DFT results

Task: estimate the BEEF-vdW on rescaled rev-vdW-DF2 geometries result for substitutional C at a lattice site 3.9 Å below the stepped Ru(10-15) surface (optimized geometry has C off its nominal site) (remark: the same calculation in rev-vdW-DF2 missed its lab check on pure metals).
Answer: E_sub (C from CH₄(g) − 2 H₂(g), Ru to Ru(s)) 4.28 eV

Q: What does HSE06-D3(BJ)//r2SCAN+rVV10 give for the reaction [C5H7O2]* + MoCl5 → Cl* + [C5H7O2]MoCl4* at a full inhibitor layer of acetylacetone (enol) (bound by Hacac + OH* → C5H7O2* + H2O; 3.3 per nm²), less one molecule per cell, on amorphous HfO2 with 6.7 OH per nm² (1.19 nm² cell) (remark: not checked against measurements; its electronic state is in doubt; one patch of a glass that a learned potential made)?
A: The ΔE‡ relative to the separated reactants is 0.14 eV, the activation energy from the adsorbed state is 0.89 eV and the ΔEr for forming the adsorbed products from the non-interacting reactants is -0.33 eV.

Q: What does scalar-relativistic r2SCAN give for a two-atom system of uncharged Fe and Ga in free space (lowest state found, referenced to the free atoms) (remark: not checked against measurements)?
A: The potential energy of interaction with the atoms 1.2 Å apart is 36.04 eV, the potential energy of interaction with the atoms 1.3 Å apart is 22.13 eV, the potential energy of interaction with the atoms 1.4 Å apart is 13.47 eV, the potential energy of interaction with the atoms 1.5 Å apart is 7.964 eV, the potential energy of interaction with the atoms 1.6 Å apart is 4.433 eV and the potential energy of interaction with the atoms 1.8 Å apart is 0.757 eV.

Task: estimate the rev-vdW-DF2//r2SCAN+rVV10 result for (1,3-cyclohexadiene)(p-cymene)ruthenium adsorbed on non-crystalline Al₂O₃ with 7.2 surface OH groups per square nanometer (slab cell with a surface area of 1.11 nm²) (remark: not checked against measurements; includes a surface proton's move; one patch of a glass that a learned potential made; the slab has a lower form).
Answer: E_ads of the molecule (negative = bound) -1.09 eV

Task: estimate the RPBE//rev-vdW-DF2 result for the conversion of adsorbed Ti(NH₂)I₃ to adsorbed Ti(HI)(NH)I₂ on the N/Ti-terminated TiN(100) surface (remark: this method puts whole depositions too far uphill).
Answer: reaction energy with each species adsorbed separately 2.18 eV

Task: estimate the transition-state theory on HSE06-D3(BJ)//r2SCAN+rVV10 with a CCSD(T) cluster correction result for the reaction SnH2* → Sn* + H2(g) (elimination from an adsorbed fragment; the group's H leaves with one of its own H atoms) bridging neighbouring atoms of two dimers in one row (Si and Si) on otherwise H-covered Si(001)-2×1 (2.36 nm² cell) (remark: not checked against measurements).
Answer: log₁₀(k/s⁻¹) for barrier crossing at 400 °C 1.0, log₁₀(k/s⁻¹) for barrier crossing at 600 °C 3.9, log₁₀(k/s⁻¹) for barrier crossing at 800 °C 5.7 and log₁₀(k/s⁻¹) for barrier crossing at 1000 °C 6.9

Task: estimate the r2SCAN+rVV10 result for acetylacetone (enol) adsorbed on bare β-Ga2O3(010) (coverage 0.73 per nm², reacted: split into C5H7O2 (on Ga) and H (on O), 1 O-H bond opened) (remark: the surface is metastable, as it has a lower form; other products may be lower).
Answer: energy of reactive adsorption from the gas phase, negative for exothermic adsorption -3.34 eV

Q: What does HSE06 ΔSCF on r2SCAN geometries give for an O atom (of a hydroxyl; neighbours Zn at 2.12 Å (which has 4 O), Zn at 2.13 Å (4 O), In at 2.21 Å (6 O); H at 0.996 Å; 1.0 Å from the defect) at interstitial H (charge +1; as a hydroxyl; nearest metals Zn at 2.5 Å, In at 2.6 Å, Zn at 2.6 Å, In at 2.8 Å and In at 3.0 Å) in low-density non-crystalline InGaZnO₄ (mass density 4.75 g/cm³) (remark: a learned potential made the glass; without the cell's charged background, about 0.2 eV higher per unit of positive charge)?
A: The ΔBE(O 1s) relative to the O mean in the defect-free film is 1.95 eV.

Q: What does r2SCAN+rVV10 give for an S atom (bonded to H and C, and to Ta of the surface) of intact adsorbed EtSH on clean, distorted cubic TaN(100) surface (surface coverage 0.65 nm⁻²) (remark: the thin slab distorts; the surface is metastable, as it has a lower form)?
A: The bond length d(S-H) is 1.36 Å, the bond length d(S-C) is 1.83 Å, the length of the S-Ta bond to the substrate is 2.62 Å and the height z (z = 0 at the top heavy atom of the adsorbate-free surface) is 2.0 Å.

Task: estimate the DFT-LDA result for wurtzite AlN with La on 33.3% of the cation sites ((0001) film at +3% biaxial strain, one quasi-random Al32La16N48 cell) (remark: not checked against measurements).
Answer: longitudinal wave velocity along the c axis at constant electric displacement 6.94 km/s

Q: What does HSE06 (partly with r2SCAN force constants) + T-matrix and Boltzmann transport give for Ta on Al's site in zinc-blende AlAs in F-43m (neutral, 2 unpaired electrons, 1e20 defects/cm³) (remark: the same calculation in r2SCAN missed its lab check; leaves out scattering by the defect's spin or reorientation)?
A: The lattice contribution to thermal conductivity at room temperature including boundary scattering with Lb = 20 nm is 7.03 W/mK, the lattice contribution to thermal conductivity at room temperature including boundary scattering with Lb = 100 nm is 13.9 W/mK and the lattice contribution to thermal conductivity at room temperature including boundary scattering with Lb = 1000 nm is 21.7 W/mK.

Task: estimate the rev-vdW-DF2 + harmonic transition-state theory result for outward migration of hydrogen at the Al/Sc-terminated (111) surface of Al₃Sc (the most weakly bound atom of an adsorbed layer of 10.3 H atoms/nm² (9 per cell), with the others left on the surface, from its most stable site 2.15 to 4.3 Å deep to that up to 2.15 Å deep, no tunneling) (remark: not checked against measurements).
Answer: rate constant at 200 °C expressed as log₁₀(k/s⁻¹) 12.5, rate constant at 300 °C expressed as log₁₀(k/s⁻¹) 12.7 and rate constant at 400 °C expressed as log₁₀(k/s⁻¹) 12.7